compound & symmetry & theory & remark & Ta$_{2}$W$_{3}$–Ta$_{2}$Nb$_{3}$ mixing energy (I4/mmm endmembers as reference) [meV/atom] \\
\hline
Ta4NbW5 & Cmmm & r2SCAN+SOC & doubtful: it includes the strain energy of another functional's geometry & 11.65 \\
Nb$_{3}$Ta$_{4}$W$_{3}$ & Amm2 & r2SCAN+SOC & doubtful: it includes the strain energy of another functional's geometry & 17.85 \\